First-principles data

Task: estimate the r2SCAN+rVV10 result for Heusler ZnNi2Ge.
Answer: shear modulus 45 GPa and modulus of elasticity in tension 126 GPa